r²SCAN run on PdZrF6 (space group Fm-3m) finished: highest spin moment in any atom-centred sphere = 1.48 μB